DFT results

Calculations on Zn in place of Ga at the interface of Al(001) on GaAs(001), ending in As (1.56×10¹⁴ per cm²) with r²SCAN (remark: an idealized interface; this method failed its lab check on Si and Ge) yield an energy at the Ga site in bulk GaAs relative to the main interface site of 0.43 eV, an energy at the Ga site in the sixth atomic layer of GaAs relative to the main interface site of 0.31 eV, a relative energy for Ga-site substitution in the fourth GaAs atomic layer (main interface site = 0) of 0.19 eV and an E(Ga site, 2nd GaAs atomic layer) − E(main interface site) of 0.00 eV.
With r2SCAN+rVV10, we obtain for a CuPd(110)/scandium oxide (110) stack an interface spacing of 2.04 angstrom.
With r2SCAN+rVV10 with HSE06 band edges, we obtain for a Ba₂NF(10-14)/platinum diphosphide (100) stack a valence band offset of Ba₂NF with respect to PtP₂ of -1.07 eV and a conduction band offset of Ba₂NF with respect to PtP₂ of -0.98 eV.
With r2SCAN with HSE06's opening, we obtain for amorphous SiO₂/largely crystalline HfO₂ with a layer of Ba-Sc oxide containing 75% Ba and 25% Sc (remark: a learned potential made the glass) a calculated slab bandgap of 4.739 eV.
With r2SCAN+rVV10, we obtain for InGaSb₂(001) [zincblende (100)] on top of LSO(10-1) a work of separation (WoS) of 0.64 J m-2, a smallest cross-interface atomic separation of 2.26 angstrom and an interface dipole of 0.15 eV.
With r2SCAN with hybrid band edges, we obtain for amorphous Dy₀.₇Y₀.₃O₁.₅ in contact with gallium nitride (remark: a learned potential made the glass; this method failed a lab check: barrier for electrons; 4f levels left out) a conduction band offset of Dy₀.₇Y₀.₃O₁.₅ with respect to GaN of 1.105 eV.
With r2SCAN+rVV10 with HSE06 band edges, we obtain for a boron arsenide (110)/orthorhombic perovskite barium titanate (010) stack a valence band offset of BAs with respect to BaTiO₃ of 3.15 eV and a conduction band offset of BAs with respect to BaTiO₃ of 1.38 eV.
Calculations on platinum(111) on top of yttrium orthosilicate (11-1) with r2SCAN+rVV10 (remark: this method failed a lab check: work of separation) yield a work of separation (WoS) of 1.24 J m-2.
Calculations on ruthenium(10-10) on top of vanadium phosphide (10-10) with r2SCAN+rVV10 yield a work of separation (WoS) of 4.39 J m-2, a smallest cross-interface atomic separation of 2.21 angstrom and a Φ(Ru) − Φ(VP) of -0.09 eV.
Calculations on a beryllium(0001)/N-terminated ditantalum nitride (11−21) stack with r2SCAN+rVV10 (remark: this method failed its lab check) yield an interfacial cleavage energy of 2.62 J m-2, an adhesion work (no more than twice the surface energy of the metal) of 2.62 J m-2 and a contact angle of 72 °.
With r2SCAN with HSE06 band edges, we obtain for pentaniobium trisilicide on a silicon(111) substrate, with H segregation (remark: this method failed its lab check) a Schottky barrier Φ_n of 0.33 eV and a Schottky barrier Φ_p of 0.78 eV.
Calculations on tungsten mononitride (0001) on top of Mg₃Nb₆O₁₁(11-20) with r2SCAN+rVV10 yield a smallest cross-interface atomic separation of 2.10 angstrom and an interface dipole of 3.68 eV.
Calculations on amorphous SiO₂/largely crystalline HfO₂ with a layer of Ga-Eu oxide containing 75% Ga and 25% Eu with r²SCAN (remark: a learned potential made the glass) yield a ΔV_T of -0.096 V, an added stack thickness Δt of 2.223 angstrom and an energy per cation relative to the crystalline oxide of 0.142 eV.
With dielectric-dependent PBE0, we obtain for amorphous Ti₀.₉Al₀.₁O₁.₉₅ in contact with ML molybdenum disulfide (remark: a learned potential made the glass; this method failed its lab check) a calculated electronic band gap of the insulating layer of 4.754 eV.
Calculations on PbTi₃O₇(001) on top of calcium molybdate (112) with r2SCAN+rVV10 yield a work of separation (WoS) of 0.88 J m-2, a smallest cross-interface atomic separation of 2.07 angstrom and an interface dipole of -0.24 eV.
Calculations on LaPt₂ on a Ga₂AsP(001) substrate with r²SCAN yield an interface energy of 0.04 J m-2.
Calculations on a film of Zr₂Ni(110) on sodium oxide (111) with r2SCAN+rVV10 with HSE06 band edges (remark: this method failed a lab check: a barrier's change between two metals on one substrate) yield a Schottky barrier Φ_n of 0.25 eV and a Schottky barrier Φ_p of 3.35 eV.
With r2SCAN+rVV10 with HSE06 band edges, we obtain for C2/c YNbO4(010) on Fd-3m C(110) a valence band offset of YNbO₄ with respect to C of -2.42 eV and a conduction band offset of YNbO₄ with respect to C of -2.54 eV.
Calculations on amorphous alumina covered by largely disordered Al₃Ru, with 4.5 interfacial O atoms per nm² with r²SCAN (remark: a learned potential made the glass) yield a vacuum WF of the gate electrode with the dielectric removed of 4.782 eV.
Calculations on P-4m2 InGaP2(112) [zincblende (110)] on I-42d CuInS2(110), fit 2 with r2SCAN+rVV10 (remark: not checked against measurements) yield a valence band offset of InGaP₂ with respect to CuInS₂ of -0.23 eV and a conduction band offset of InGaP₂ with respect to CuInS₂ of 0.80 eV.
With r2SCAN+rVV10 with HSE06 band edges, we obtain for an InGaAs₂(100) [zincblende (110)]/cadmium tin arsenide (110) stack (remark: not checked against measurements) a valence band offset of InGaAs₂ with respect to CdSnAs₂ of -0.02 eV and a conduction band offset of InGaAs₂ with respect to CdSnAs₂ of 0.35 eV.
With r²SCAN, we obtain for amorphous LuTbO3 on GaN (remark: a learned potential made the glass) a density of the dielectric of 8.534 g/cm^3 and a high-frequency dielectric constant of the insulator of 3.745.
With r2SCAN+rVV10, we obtain for Pm-3m MgPd(111) on P-3m1 Pd3P2S8(0001) a smallest cross-interface atomic separation of 2.39 angstrom and an interface dipole of -0.51 eV.
With HSE06 with spin–orbit coupling, we obtain for the Hg₀.₁₂₅Zn₀.₈₇₅Se₀.₀₆₂₅Te₀.₉₃₇₅/Hg₀.₆₂₅Zn₀.₃₇₅S₀.₁₈₇₅Te₀.₈₁₂₅ heterojunction, (001) orientation, at the in-plane lattice constant of ZnTe a conduction band offset of Hg₀.₆₂₅Zn₀.₃₇₅S₀.₁₈₇₅Te₀.₈₁₂₅ with respect to Hg₀.₁₂₅Zn₀.₈₇₅Se₀.₀₆₂₅Te₀.₉₃₇₅ of -1.006 eV, a valence band offset of Hg₀.₁₂₅Zn₀.₈₇₅Se₀.₀₆₂₅Te₀.₉₃₇₅ with respect to Hg₀.₆₂₅Zn₀.₃₇₅S₀.₁₈₇₅Te₀.₈₁₂₅ of -0.164 eV, a calculated bandgap of Hg₀.₁₂₅Zn₀.₈₇₅Se₀.₀₆₂₅Te₀.₉₃₇₅ of 1.538 eV and a calculated bandgap of Hg₀.₆₂₅Zn₀.₃₇₅S₀.₁₈₇₅Te₀.₈₁₂₅ of 0.368 eV.
Calculations on CuZn on GaN(000-1) with r2SCAN with HSE06 band edges (remark: this method failed its lab check) yield a Schottky barrier Φ_n of 1.74 eV and a Schottky barrier Φ_p of 1.41 eV.
With r2SCAN+rVV10, we obtain for digallium pentatelluride (101) on top of gallium phosphide (110) a work of separation (WoS) of 0.89 J m-2, a smallest cross-interface atomic separation of 2.38 angstrom and an interface dipole of -0.15 eV.
Calculations on Pm-3m VRh3(110) on F-43m BN(110) with r2SCAN+rVV10 yield a smallest cross-interface atomic separation of 2.09 angstrom and an interface dipole of -1.34 eV.
Calculations on SrAg₅(11-21) on top of pentatantalum trisilicide (101) with r2SCAN+rVV10 yield a work of separation (WoS) of 2.57 J m-2, a smallest cross-interface atomic separation of 2.52 angstrom and a Φ(SrAg₅) − Φ(Ta₅Si₃) of -0.62 eV.
With r2SCAN with HSE06 band edges, we obtain for Zr₃Cu₄Si₂ on an indium phosphide (001) substrate (remark: this method failed its lab check) a Schottky barrier Φ_n of 0.40 eV and a Schottky barrier Φ_p of 0.94 eV.
Calculations on platinum on a cadmium selenide (10-10) substrate with r2SCAN with HSE06 band edges (remark: this method failed a lab check: a barrier's change between two contacts on one III–V crystal; this method failed a lab check: a barrier's change between two nitrides or other such compounds on Si or Ge) yield a Schottky barrier Φ_n of 0.15 eV and a Schottky barrier Φ_p of 1.26 eV. In the lab, Pt on CdSe shows a Schottky barrier for electrons of 0.37 eV (300 K, n-type).
Calculations on pentatantalum trisilicide on a silicon(111) substrate, with C segregation with r²SCAN yield an interface energy of 1.45 J m-2.
Calculations on amorphous hafnium oxide covered by crystalline Os₃Ti with r²SCAN (remark: a learned potential made the glass; this method failed its lab check) yield an effective work function of 4.282 eV.